{"compound": "Cr6SnPb", "space_group": "Pm-3, No. 200", "method": "r²SCAN", "remark": "doubtful", "average nearest-neighbor distance [Å]": 2.363}
{"compound": "C2H4S2", "space_group": "Pna21, No. 33", "system": "shear strain of +2.25% between the [010] and [100] directions", "method": "HSE06+D3", "average nearest-neighbor distance [Å]": 1.274, "minimum first-shell distance around C [Å]": 1.088, "maximum distance from C to its first-shell neighbors [Å]": 1.715}
{"compound": "Co7Pd", "space_group": "P-6m2, No. 187", "system": "biaxially strained by +1% in the (10-10) plane, cell otherwise fixed", "method": "PBEsol", "average nearest-neighbor distance [Å]": 2.474, "minimum first-shell distance around Co [Å]": 2.431, "maximum distance from Co to its first-shell neighbors [Å]": 2.638}
{"compound": "Cs3AuGe4", "space_group": "Pmmn", "system": "+2.4% biaxial strain in the (001) plane, other dimensions held", "method": "r²SCAN", "average nearest-neighbor distance [Å]": 2.995, "minimum first-shell distance around Ge [Å]": 2.554, "maximum distance from Ge to its first-shell neighbors [Å]": 2.736}
{"compound": "PdAgZnAl", "space_group": "F-43m, No. 216", "system": "in the PdAgZnIn lattice", "method": "r²SCAN", "average nearest-neighbor distance [Å]": 2.783, "mean bond length between the Al site and its 8 nearest neighbours [Å]": 2.783}
{"compound": "MgCdCo2O4", "space_group": "Cmmm, No. 65", "method": "r²SCAN", "remark": "doubtful", "average nearest-neighbor distance [Å]": 2.119, "lattice parameter along the a axis [Å]": 6.110, "cell parameter along the b axis [Å]": 8.983, "c lattice constant [Å]": 3.029}
{"compound": "C6H6", "space_group": "Pbca", "system": "+2.25% biaxial strain in the (010) plane, other dimensions held", "method": "r2SCAN+D3(BJ)", "average nearest-neighbor distance [Å]": 1.084, "minimum first-shell distance around H [Å]": 1.083, "maximum distance from H to its first-shell neighbors [Å]": 1.084}
{"compound": "Ba2HgAs2", "space_group": "Cmc21", "system": "-2.4% biaxial strain in the (001) plane, other dimensions held", "method": "HSE06", "average nearest-neighbor distance [Å]": 2.931, "minimum first-shell distance around Ba [Å]": 3.164, "maximum distance from Ba to its first-shell neighbors [Å]": 3.443}
{"compound": "Y2Hf3N4", "space_group": "P-3m1, No. 164", "system": "in the Sc2Hf3N4 lattice", "method": "r²SCAN", "average nearest-neighbor distance [Å]": 2.223, "mean bond length between the Y site and its 6 nearest neighbours [Å]": 2.345}
{"compound": "Ga7AlTeSe7", "space_group": "P3m1, No. 156", "system": "under uniaxial strain of +1% in the [1-100] direction, other dimensions fixed", "method": "HSE06+D3", "average nearest-neighbor distance [Å]": 2.470, "minimum first-shell distance around Te [Å]": 2.595, "maximum distance from Te to its first-shell neighbors [Å]": 2.599}
{"compound": "BaFe4O7", "space_group": "P63/m, No. 176", "system": "under uniaxial strain of +2.25% in the [1-100] direction, other dimensions fixed", "method": "HSE06", "remark": "not the ground state", "average nearest-neighbor distance [Å]": 1.988, "minimum first-shell distance around Fe [Å]": 1.875, "maximum distance from Fe to its first-shell neighbors [Å]": 2.099}
{"compound": "Mo4Te5S3", "space_group": "Cm", "system": "+3% shear strain between [001] and [010]", "method": "r2SCAN+rVV10", "average nearest-neighbor distance [Å]": 2.529, "minimum first-shell distance around Te [Å]": 2.687, "maximum distance from Te to its first-shell neighbors [Å]": 2.748}
{"compound": "Hf5C4O", "space_group": "R-3m", "system": "-3% uniaxial strain along [11-20], other dimensions held", "method": "r²SCAN", "average nearest-neighbor distance [Å]": 2.241, "minimum first-shell distance around Hf [Å]": 2.190, "maximum distance from Hf to its first-shell neighbors [Å]": 2.381}
{"compound": "NbMoW5", "space_group": "Cm, No. 8", "system": "biaxially strained by +3% in the (001) plane, cell otherwise fixed", "method": "r²SCAN", "average nearest-neighbor distance [Å]": 2.734, "minimum first-shell distance around Nb [Å]": 2.772, "maximum distance from Nb to its first-shell neighbors [Å]": 2.843}
{"compound": "VNi5Cu2", "space_group": "I4/mmm", "system": "+2.4% biaxial strain in the (001) plane, other dimensions held", "method": "r²SCAN", "average nearest-neighbor distance [Å]": 2.488, "minimum first-shell distance around Ni [Å]": 2.476, "maximum distance from Ni to its first-shell neighbors [Å]": 2.575}
{"compound": "tetragonal TiRh", "system": "shear strain of +3% between the [100] and [001] directions", "method": "r²SCAN", "average nearest-neighbor distance [Å]": 2.661, "minimum first-shell distance around Ti [Å]": 2.661, "maximum distance from Ti to its first-shell neighbors [Å]": 2.950}
{"compound": "Ag2ZnSnS3Te", "space_group": "Cm, No. 8", "system": "shear strain of +3% between the [100] and [010] directions", "method": "HSE06", "average nearest-neighbor distance [Å]": 2.461, "minimum first-shell distance around Ag [Å]": 2.546, "maximum distance from Ag to its first-shell neighbors [Å]": 2.792}
{"compound": "Cu2ZnSnSe4", "space_group": "I-42m", "system": "+6.75% shear strain between [110] and [001]", "method": "r²SCAN", "average nearest-neighbor distance [Å]": 2.430, "minimum first-shell distance around Se [Å]": 2.399, "maximum distance from Se to its first-shell neighbors [Å]": 2.610}
{"compound": "Li2SiO3", "space_group": "Cmc21, No. 36", "system": "under uniaxial strain of +3.6% in the [010] direction, other dimensions fixed", "method": "PBEsol", "average nearest-neighbor distance [Å]": 1.737, "minimum first-shell distance around O [Å]": 1.611, "maximum distance from O to its first-shell neighbors [Å]": 1.697}
{"compound": "BaAg2GeSSe3", "space_group": "Cm, No. 8", "system": "under uniaxial strain of -2.25% in the [100] direction, other dimensions fixed", "method": "HSE06", "average nearest-neighbor distance [Å]": 2.502, "minimum first-shell distance around Ge [Å]": 2.209, "maximum distance from Ge to its first-shell neighbors [Å]": 2.349}
{"compound": "Co4Ru5", "space_group": "I4/mmm", "system": "+2% uniaxial strain along [110], other dimensions held", "method": "r²SCAN", "average nearest-neighbor distance [Å]": 2.561, "minimum first-shell distance around Co [Å]": 2.562, "maximum distance from Co to its first-shell neighbors [Å]": 2.613}
{"compound": "V2AuAl", "space_group": "I4/mmm, No. 139", "system": "in the Ta2AuAl lattice", "method": "r²SCAN", "average nearest-neighbor distance [Å]": 2.767, "mean bond length between the V site and its 12 nearest neighbours [Å]": 2.881}
{"compound": "CaIrO3-type Ga2O3", "space_group": "Cmcm, No. 63", "system": "in the Mn2O3 lattice", "method": "r²SCAN", "average nearest-neighbor distance [Å]": 1.982, "mean first-shell distance at the Ga site [Å]": 2.120}
{"compound": "MgHg2ZnTe4", "space_group": "P-4m2", "system": "on the lattice of CdHg2ZnTe4", "method": "HSE06", "average nearest-neighbor distance [Å]": 2.775, "mean bond length between the Mg site and its 4 nearest neighbours [Å]": 2.800}